Calculated properties

- HfTi2V6Mn3 [Immm]: DFT (r2SCAN) density of states within about 0.4 eV of the Fermi level 0.978 states/eV per atom, highest zone-centre vibration of the computed cell 315.2 cm⁻¹, energy of mixing from TiV2Mn and HfV2Mn in the Immm structure 4.117 meV/atom